Relaxed structures from a DFT study of the ligand transfer F* + SiCl2(CH3)2 → Cl* + SiFCl(CH3)2, which hands Cl to a top Hf atom (originally bonded to 6 F) on amorphous HfOF2

They can include metastable forms and reference structures, such as a clean host or a free molecule. Learned potentials proposed many of the starting structures, and made any amorphous part.

A slab (C2Cl2F52H6Hf26O26Si), relaxed in r2SCAN+rVV10 with the first 36 atoms held:
115
Lattice="11.8 0 0 0 11.8 0 0 0 27.5" pbc="T T F"
F 8.302 3.018 6
F 3.425 2.494 6.614
F 1.346 1.052 7.099
F 0.21 4.776 7.08
F 6.943 0.965 7.198
F 10.165 1.207 7.404
F 5.303 10.45 7.397
O 11.278 10.572 7.471
O 2.032 9.123 7.688
Hf 8.49 2.426 7.787
F 11.496 7.227 7.981
Hf 2.991 1.745 8.289
F 5.58 5.36 8.307
F 3.144 11.524 8.331
F 10.253 3.521 8.374
Hf 11.736 0.439 8.486
Hf 0.27 9.194 8.462
Hf 3.799 9.376 8.499
O 4.122 7.472 8.623
O 7.626 3.801 8.783
Hf 11.379 5.32 8.775
F 4.939 1.356 8.904
F 7.758 10.149 8.856
Hf 6.371 11.631 8.862
F 3.465 3.66 9.016
F 1.748 5.72 8.99
F 9.46 5.774 9.131
O 8.056 1.02 9.328
O 1.35 1.747 9.431
Hf 3.831 5.732 9.371
F 10.28 8.85 9.618
Hf 7.201 5.455 9.745
O 7.505 7.398 9.68
O 0.691 10.729 9.743
O 5.174 10.18 9.813
O 10.751 1.074 10.111
F 0.121 4.139 10.295
F 2.727 9.269 10.293
Hf 8.412 8.897 10.488
F 11.49 6.665 10.574
O 5.386 5.473 10.718
F 6.285 0.165 10.896
F 9.161 10.896 10.968
Hf 8.939 1.128 11.111
F 3.429 11.639 11.121
Hf 0.352 2.276 11.21
F 3.12 6.317 11.177
F 9.81 2.918 11.332
F 7.247 2.491 11.482
F 7.998 5.133 11.572
F 4.806 8.187 11.637
Hf 1.574 10.546 11.628
O 2.175 2.97 11.732
O 7.024 9.562 11.787
Hf 5.056 10.35 11.867
F 4.752 2.512 12.149
O 0.436 9.03 12.148
O 9.195 8.124 12.173
O 0.831 0.526 12.255
Hf 4.875 6.273 12.543
Hf 11.132 7.368 12.467
F 7.829 0.637 12.827
F 10.229 0.776 12.845
O 3.171 10.036 12.905
F 5.34 0.259 13.145
O 11.667 2.969 13.081
O 10.049 5.629 13.134
F 6.156 4.363 13.152
O 6.707 6.857 13.156
Hf 6.421 2.077 13.307
Hf 3.121 3.055 13.349
O 0.723 6.102 13.314
O 3.597 4.97 13.441
Hf 7.483 8.709 13.589
Hf 8.071 5.356 13.823
O 5.595 9.502 13.829
F 8.083 3.143 13.861
F 8.837 10.325 13.86
O 3.881 7.328 13.986
Hf 11.782 1.121 14.156
Hf 11.366 4.582 14.282
F 2.048 1.597 14.361
F 10.96 8.176 14.434
F 4.848 2.459 14.571
F 1.727 4.072 14.632
Hf 3.727 9.25 14.625
Hf 2.302 6.242 14.682
F 8.543 7.257 14.688
O 0.506 11.102 14.763
F 7.124 0.879 15.101
O 1.858 8.287 15.115
F 10 0.738 15.331
F 9.601 4.588 15.275
F 7.073 5.174 15.44
F 11.56 2.685 15.495
Hf 0.27 9.414 15.619
F 7.426 9.562 15.621
Hf 8.491 11.274 15.711
F 0.371 5.783 15.763
F 3.239 10.583 15.951
F 10.08 10.042 16.169
F 3.014 5.736 16.377
Cl 5.082 8.068 16.717
F 0.597 9.484 17.488
F 8.104 11.532 17.533
H 3.905 10.9 18.203
H 2.188 8.245 18.516
H 5.646 10.818 18.551
Si 4.589 8.615 18.724
H 3.048 6.728 18.844
C 4.662 10.446 18.843
C 2.994 7.788 19.093
Cl 6.112 7.776 19.801
H 4.48 10.745 19.878
H 2.76 7.893 20.154

A slab (C2Cl2F52H6Hf26O26Si), relaxed in r2SCAN+rVV10 with the first 36 atoms held:
115
Lattice="11.8 0 0 0 11.8 0 0 0 27.5" pbc="T T F"
F 8.302 3.018 6
F 3.425 2.494 6.614
F 1.346 1.052 7.099
F 0.21 4.776 7.08
F 6.943 0.965 7.198
F 10.165 1.207 7.404
F 5.303 10.45 7.397
O 11.278 10.572 7.471
O 2.032 9.123 7.688
Hf 8.49 2.426 7.787
F 11.496 7.227 7.981
Hf 2.991 1.745 8.289
F 5.58 5.36 8.307
F 3.144 11.524 8.331
F 10.253 3.521 8.374
Hf 11.736 0.439 8.486
Hf 0.27 9.194 8.462
Hf 3.799 9.376 8.499
O 4.122 7.472 8.623
O 7.626 3.801 8.783
Hf 11.379 5.32 8.775
F 4.939 1.356 8.904
F 7.758 10.149 8.856
Hf 6.371 11.631 8.862
F 3.465 3.66 9.016
F 1.748 5.72 8.99
F 9.46 5.774 9.131
O 8.056 1.02 9.328
O 1.35 1.747 9.431
Hf 3.831 5.732 9.371
F 10.28 8.85 9.618
Hf 7.201 5.455 9.745
O 7.505 7.398 9.68
O 0.691 10.729 9.743
O 5.174 10.18 9.813
O 10.751 1.074 10.111
F 0.12 4.138 10.295
F 2.728 9.269 10.295
Hf 8.411 8.898 10.49
F 11.489 6.665 10.573
O 5.385 5.474 10.718
F 6.29 0.163 10.898
F 9.159 10.895 10.968
Hf 8.939 1.128 11.112
F 3.43 11.637 11.117
Hf 0.352 2.275 11.21
F 3.119 6.317 11.176
F 9.807 2.919 11.33
F 7.246 2.491 11.484
F 7.994 5.138 11.575
F 4.806 8.191 11.634
Hf 1.575 10.545 11.629
O 2.174 2.973 11.731
O 7.024 9.563 11.79
Hf 5.056 10.353 11.868
F 4.753 2.518 12.149
O 0.435 9.029 12.149
O 9.193 8.124 12.174
O 0.838 0.525 12.255
Hf 4.875 6.275 12.541
Hf 11.128 7.369 12.464
F 7.836 0.646 12.837
F 10.241 0.77 12.831
O 3.17 10.05 12.916
F 5.344 0.265 13.143
O 11.664 2.967 13.079
O 10.042 5.631 13.137
F 6.155 4.37 13.157
O 6.703 6.863 13.164
Hf 6.421 2.082 13.31
Hf 3.121 3.058 13.348
O 0.717 6.098 13.309
O 3.598 4.971 13.444
Hf 7.479 8.72 13.596
Hf 8.067 5.364 13.828
O 5.593 9.505 13.826
F 8.083 3.153 13.862
F 8.832 10.328 13.863
O 3.858 7.333 13.96
Hf 11.788 1.117 14.154
Hf 11.36 4.578 14.28
F 2.051 1.599 14.361
F 10.955 8.171 14.43
F 4.846 2.464 14.571
F 1.723 4.074 14.627
Hf 3.727 9.246 14.628
Hf 2.291 6.243 14.675
F 8.536 7.269 14.699
O 0.52 11.103 14.777
F 7.116 0.897 15.109
O 1.853 8.288 15.118
F 10.001 0.74 15.3
F 9.598 4.593 15.281
F 11.559 2.684 15.492
F 7.075 5.179 15.451
Hf 0.259 9.409 15.619
F 7.413 9.596 15.641
Hf 8.487 11.296 15.719
F 0.361 5.782 15.759
F 3.316 10.509 16.033
F 10.069 10.04 16.149
F 2.995 5.737 16.376
Cl 5.17 7.887 16.577
F 0.546 9.451 17.493
F 8.25 11.633 17.549
H 2.518 8.889 18.456
Si 4.92 8.427 18.615
H 2.844 7.171 18.753
Cl 5.479 10.385 18.763
C 3.146 8.19 19.009
H 7.135 7.509 19.129
H 5.864 6.293 19.329
C 6.121 7.341 19.491
H 2.978 8.352 20.076
H 6.098 7.546 20.564

A slab (C2Cl2F52H6Hf26O26Si), relaxed in r2SCAN+rVV10 with the first 36 atoms held:
115
Lattice="11.8 0 0 0 11.8 0 0 0 27.5" pbc="T T F"
F 8.302 3.018 6
F 3.425 2.494 6.614
F 1.346 1.052 7.099
F 0.21 4.776 7.08
F 6.943 0.965 7.198
F 10.165 1.207 7.404
F 5.303 10.45 7.397
O 11.278 10.572 7.471
O 2.032 9.123 7.688
Hf 8.49 2.426 7.787
F 11.496 7.227 7.981
Hf 2.991 1.745 8.289
F 5.58 5.36 8.307
F 3.144 11.524 8.331
F 10.253 3.521 8.374
Hf 11.736 0.439 8.486
Hf 0.27 9.194 8.462
Hf 3.799 9.376 8.499
O 4.122 7.472 8.623
O 7.626 3.801 8.783
Hf 11.379 5.32 8.775
F 4.939 1.356 8.904
F 7.758 10.149 8.856
Hf 6.371 11.631 8.862
F 3.465 3.66 9.016
F 1.748 5.72 8.99
F 9.46 5.774 9.131
O 8.056 1.02 9.328
O 1.35 1.747 9.431
Hf 3.831 5.732 9.371
F 10.28 8.85 9.618
Hf 7.201 5.455 9.745
O 7.505 7.398 9.68
O 0.691 10.729 9.743
O 5.174 10.18 9.813
O 10.751 1.074 10.111
F 0.12 4.139 10.295
F 2.727 9.27 10.293
Hf 8.413 8.897 10.488
F 11.489 6.665 10.576
O 5.386 5.473 10.718
F 6.288 0.164 10.897
F 9.16 10.895 10.97
Hf 8.939 1.127 11.112
F 3.43 11.64 11.12
Hf 0.352 2.276 11.21
F 3.12 6.322 11.175
F 9.809 2.917 11.333
F 7.247 2.491 11.482
F 7.998 5.132 11.573
F 4.804 8.189 11.639
Hf 1.573 10.546 11.627
O 2.174 2.971 11.729
O 7.022 9.561 11.786
Hf 5.056 10.352 11.867
F 4.752 2.515 12.146
O 0.434 9.031 12.148
O 9.194 8.124 12.174
O 0.833 0.526 12.256
Hf 4.873 6.276 12.542
Hf 11.133 7.369 12.47
F 7.831 0.642 12.833
F 10.233 0.773 12.845
O 3.171 10.036 12.903
F 5.341 0.263 13.143
O 11.667 2.969 13.081
O 10.049 5.629 13.136
F 6.156 4.362 13.155
O 6.708 6.855 13.155
Hf 6.419 2.082 13.305
Hf 3.12 3.059 13.346
O 0.723 6.102 13.315
O 3.593 4.974 13.434
Hf 7.479 8.707 13.587
Hf 8.074 5.356 13.822
O 5.595 9.504 13.827
F 8.084 3.146 13.863
F 8.831 10.327 13.852
O 3.89 7.328 13.995
Hf 11.786 1.121 14.157
Hf 11.37 4.582 14.282
F 2.051 1.598 14.358
F 10.961 8.174 14.437
F 4.845 2.463 14.569
F 1.727 4.072 14.627
Hf 3.724 9.254 14.624
Hf 2.304 6.244 14.687
F 8.541 7.26 14.691
O 0.507 11.106 14.774
F 7.116 0.887 15.105
O 1.862 8.292 15.116
F 9.997 0.747 15.327
F 9.605 4.59 15.278
F 7.079 5.177 15.443
F 11.564 2.685 15.495
Hf 0.27 9.413 15.628
F 7.422 9.565 15.621
Hf 8.49 11.28 15.693
F 0.376 5.782 15.764
F 3.263 10.602 15.942
F 10.069 10.043 16.153
F 3.037 5.712 16.36
Cl 5.062 8.064 16.73
F 0.553 9.491 17.494
F 8.112 11.519 17.525
H 4.107 11.05 18.057
H 5.858 10.947 18.359
Si 4.771 8.787 18.716
C 4.873 10.62 18.701
Cl 2.916 8.151 19.258
H 7.066 8.218 19.333
H 5.986 6.83 19.555
C 6.076 7.909 19.674
H 4.726 10.99 19.718
H 5.983 8.151 20.734

A slab (C2Cl2F52H6Hf26O26Si), relaxed in r2SCAN+rVV10 with the first 36 atoms held:
115
Lattice="11.8 0 0 0 11.8 0 0 0 27.5" pbc="T T F"
F 8.302 3.018 6
F 3.425 2.494 6.614
F 1.346 1.052 7.099
F 0.21 4.776 7.08
F 6.943 0.965 7.198
F 10.165 1.207 7.404
F 5.303 10.45 7.397
O 11.278 10.572 7.471
O 2.032 9.123 7.688
Hf 8.49 2.426 7.787
F 11.496 7.227 7.981
Hf 2.991 1.745 8.289
F 5.58 5.36 8.307
F 3.144 11.524 8.331
F 10.253 3.521 8.374
Hf 11.736 0.439 8.486
Hf 0.27 9.194 8.462
Hf 3.799 9.376 8.499
O 4.122 7.472 8.623
O 7.626 3.801 8.783
Hf 11.379 5.32 8.775
F 4.939 1.356 8.904
F 7.758 10.149 8.856
Hf 6.371 11.631 8.862
F 3.465 3.66 9.016
F 1.748 5.72 8.99
F 9.46 5.774 9.131
O 8.056 1.02 9.328
O 1.35 1.747 9.431
Hf 3.831 5.732 9.371
F 10.28 8.85 9.618
Hf 7.201 5.455 9.745
O 7.505 7.398 9.68
O 0.691 10.729 9.743
O 5.174 10.18 9.813
O 10.751 1.074 10.111
F 0.14 4.143 10.287
F 2.737 9.276 10.296
Hf 8.416 8.895 10.504
F 11.469 6.657 10.602
O 5.391 5.454 10.711
F 6.266 0.165 10.898
F 9.156 10.892 10.959
Hf 8.941 1.132 11.104
Hf 0.349 2.28 11.197
F 3.137 6.306 11.186
F 3.432 11.626 11.154
F 9.805 2.931 11.305
F 7.262 2.486 11.514
F 8 5.135 11.574
F 4.825 8.164 11.646
Hf 1.564 10.546 11.629
O 2.188 2.947 11.723
O 7.021 9.561 11.816
Hf 5.049 10.318 11.871
O 0.446 9.012 12.116
O 0.823 0.534 12.225
F 4.786 2.467 12.16
O 9.205 8.135 12.191
Hf 4.914 6.225 12.54
Hf 11.139 7.376 12.505
F 7.826 0.588 12.801
F 10.216 0.794 12.811
O 3.161 9.987 12.912
O 11.66 2.98 13.061
F 5.335 0.208 13.167
F 6.156 4.399 13.151
O 10.038 5.635 13.158
O 6.727 6.864 13.164
Hf 6.443 2.007 13.326
Hf 3.139 3 13.331
O 0.717 6.049 13.312
O 3.616 4.919 13.414
Hf 7.477 8.719 13.623
Hf 8.073 5.357 13.83
F 8.052 3.131 13.896
O 5.575 9.469 13.88
F 8.82 10.325 13.908
O 3.911 7.278 13.984
Hf 11.759 1.118 14.128
F 2.052 1.548 14.339
Hf 11.359 4.56 14.283
F 11.058 8.222 14.461
F 4.876 2.424 14.583
F 1.758 4.005 14.624
Hf 3.686 9.152 14.611
O 0.401 11.091 14.641
Hf 2.319 6.143 14.654
F 8.552 7.268 14.709
O 1.853 8.119 15.046
F 7.161 0.789 15.091
F 9.966 0.756 15.279
F 9.591 4.576 15.284
F 11.557 2.677 15.485
F 7.069 5.197 15.455
Hf 0.453 9.447 15.639
F 7.423 9.55 15.699
F 0.435 5.685 15.781
Hf 8.56 11.23 15.792
F 2.579 10.332 15.855
F 10.17 10.049 16.159
F 3.141 5.727 16.346
F 4.593 8.505 16.527
H 5.426 5.732 17.465
F 0.547 9.401 17.536
H 6.833 6.798 17.551
C 5.888 6.541 18.032
Cl 8.245 11.785 18.021
Si 4.764 7.978 18.117
H 2.567 6.936 18.297
H 2.48 8.671 18.669
C 3.076 7.766 18.789
H 6.106 6.182 19.04
Cl 5.672 9.586 18.988
H 3.144 7.546 19.857

A slab (C2Cl2F52H6Hf26O26Si), relaxed in r2SCAN+rVV10 with the first 36 atoms held:
115
Lattice="11.8 0 0 0 11.8 0 0 0 27.5" pbc="T T F"
F 8.302 3.018 6
F 3.425 2.494 6.614
F 1.346 1.052 7.099
F 0.21 4.776 7.08
F 6.943 0.965 7.198
F 10.165 1.207 7.404
F 5.303 10.45 7.397
O 11.278 10.572 7.471
O 2.032 9.123 7.688
Hf 8.49 2.426 7.787
F 11.496 7.227 7.981
Hf 2.991 1.745 8.289
F 5.58 5.36 8.307
F 3.144 11.524 8.331
F 10.253 3.521 8.374
Hf 11.736 0.439 8.486
Hf 0.27 9.194 8.462
Hf 3.799 9.376 8.499
O 4.122 7.472 8.623
O 7.626 3.801 8.783
Hf 11.379 5.32 8.775
F 4.939 1.356 8.904
F 7.758 10.149 8.856
Hf 6.371 11.631 8.862
F 3.465 3.66 9.016
F 1.748 5.72 8.99
F 9.46 5.774 9.131
O 8.056 1.02 9.328
O 1.35 1.747 9.431
Hf 3.831 5.732 9.371
F 10.28 8.85 9.618
Hf 7.201 5.455 9.745
O 7.505 7.398 9.68
O 0.691 10.729 9.743
O 5.174 10.18 9.813
O 10.751 1.074 10.111
F 0.14 4.143 10.288
F 2.736 9.276 10.295
Hf 8.417 8.894 10.501
F 11.47 6.657 10.603
O 5.39 5.455 10.712
F 6.262 0.169 10.897
F 9.16 10.893 10.96
Hf 8.941 1.131 11.105
Hf 0.35 2.28 11.198
F 3.136 6.304 11.187
F 3.43 11.629 11.151
F 9.806 2.929 11.308
F 7.263 2.486 11.516
F 7.998 5.133 11.573
F 4.819 8.163 11.649
Hf 1.561 10.546 11.627
O 2.188 2.944 11.725
O 7.023 9.564 11.809
Hf 5.05 10.321 11.869
O 0.445 9.013 12.117
O 0.816 0.532 12.228
F 4.786 2.473 12.161
O 9.205 8.137 12.188
Hf 4.911 6.224 12.543
Hf 11.14 7.374 12.507
F 7.819 0.583 12.799
F 10.205 0.796 12.827
O 3.16 9.989 12.905
O 11.659 2.978 13.062
F 5.33 0.211 13.168
F 6.154 4.4 13.155
O 10.039 5.636 13.157
O 6.726 6.863 13.159
Hf 6.441 2.006 13.325
Hf 3.137 3.002 13.335
O 0.719 6.054 13.317
O 3.611 4.921 13.417
Hf 7.478 8.713 13.613
Hf 8.07 5.358 13.839
F 8.045 3.126 13.904
O 5.574 9.472 13.863
F 8.838 10.32 13.91
O 3.925 7.273 14.007
Hf 11.756 1.121 14.132
F 2.05 1.547 14.341
Hf 11.359 4.563 14.282
F 11.059 8.225 14.464
F 4.873 2.417 14.584
F 1.753 4.004 14.624
Hf 3.689 9.154 14.599
O 0.395 11.092 14.648
Hf 2.322 6.142 14.669
F 8.561 7.271 14.696
O 1.858 8.126 15.048
F 7.167 0.775 15.096
F 9.97 0.753 15.311
F 9.591 4.57 15.281
F 11.557 2.676 15.487
F 7.072 5.21 15.459
Hf 0.454 9.446 15.64
F 7.417 9.544 15.67
F 0.425 5.689 15.781
F 2.586 10.351 15.84
Hf 8.565 11.212 15.784
F 10.179 10.043 16.184
F 3.11 5.707 16.36
F 4.645 8.7 16.545
F 0.607 9.401 17.539
H 5.231 11.202 18.042
Cl 8.127 11.66 18.026
Si 4.671 8.816 18.223
H 3.485 10.937 18.251
H 3.49 6.691 18.448
H 2.375 8.071 18.519
C 4.478 10.608 18.563
Cl 6.531 8.138 18.681
C 3.356 7.703 18.83
H 4.588 10.8 19.632
H 3.377 7.674 19.922

A slab (ClF51Hf26O26), relaxed in r2SCAN+rVV10 with the first 36 atoms held:
104
Lattice="11.8 0 0 0 11.8 0 0 0 27.5" pbc="T T F"
F 8.302 3.018 6
F 3.425 2.494 6.614
F 1.346 1.052 7.099
F 0.21 4.776 7.08
F 6.943 0.965 7.198
F 10.165 1.207 7.404
F 5.303 10.45 7.397
O 11.278 10.572 7.471
O 2.032 9.123 7.688
Hf 8.49 2.426 7.787
F 11.496 7.227 7.981
Hf 2.991 1.745 8.289
F 5.58 5.36 8.307
F 3.144 11.524 8.331
F 10.253 3.521 8.374
Hf 11.736 0.439 8.486
Hf 0.27 9.194 8.462
Hf 3.799 9.376 8.499
O 4.122 7.472 8.623
O 7.626 3.801 8.783
Hf 11.379 5.32 8.775
F 4.939 1.356 8.904
F 7.758 10.149 8.856
Hf 6.371 11.631 8.862
F 3.465 3.66 9.016
F 1.748 5.72 8.99
F 9.46 5.774 9.131
O 8.056 1.02 9.328
O 1.35 1.747 9.431
Hf 3.831 5.732 9.371
F 10.28 8.85 9.618
Hf 7.201 5.455 9.745
O 7.505 7.398 9.68
O 0.691 10.729 9.743
O 5.174 10.18 9.813
O 10.751 1.074 10.111
F 0.122 4.134 10.294
F 2.728 9.267 10.293
Hf 8.415 8.897 10.489
F 11.497 6.663 10.568
O 5.387 5.482 10.722
F 6.272 0.174 10.895
F 9.159 10.898 10.967
Hf 8.94 1.131 11.111
F 3.424 11.642 11.098
Hf 0.351 2.273 11.219
F 3.122 6.317 11.182
F 9.816 2.919 11.338
F 7.243 2.497 11.483
F 8.003 5.122 11.567
Hf 1.566 10.552 11.619
O 2.176 2.962 11.739
F 4.766 8.187 11.672
O 7.019 9.565 11.778
Hf 5.061 10.365 11.86
O 0.44 9.03 12.148
F 4.749 2.517 12.155
O 9.201 8.131 12.172
O 0.823 0.518 12.266
Hf 11.14 7.36 12.464
Hf 4.881 6.269 12.555
F 7.821 0.636 12.811
F 10.228 0.776 12.841
O 3.161 10.085 12.904
F 5.332 0.259 13.143
O 11.674 2.962 13.092
F 6.139 4.385 13.147
O 10.057 5.626 13.127
O 6.722 6.86 13.129
Hf 6.418 2.072 13.307
O 0.732 6.1 13.319
Hf 3.115 3.062 13.36
O 3.572 4.987 13.438
Hf 7.481 8.715 13.587
Hf 8.074 5.361 13.816
O 5.591 9.484 13.807
F 8.069 3.15 13.86
F 8.798 10.342 13.887
O 3.98 7.296 14.12
Hf 11.77 1.103 14.171
Hf 11.37 4.581 14.285
F 2.043 1.597 14.359
F 10.948 8.152 14.422
F 4.847 2.464 14.571
Hf 3.715 9.231 14.573
F 1.732 4.072 14.66
Hf 2.308 6.243 14.714
F 8.538 7.263 14.683
O 0.546 11.103 14.825
F 7.123 0.854 15.086
O 1.854 8.31 15.071
F 9.979 0.68 15.308
F 9.602 4.592 15.268
F 7.072 5.184 15.426
F 11.537 2.664 15.497
Hf 0.235 9.392 15.627
F 7.373 9.552 15.644
F 0.377 5.793 15.763
Hf 8.453 11.255 15.771
F 10.047 9.996 16.141
F 3.793 10.274 16.17
F 3.02 5.777 16.408
F 0.572 9.414 17.478
Cl 8.138 11.695 18.01
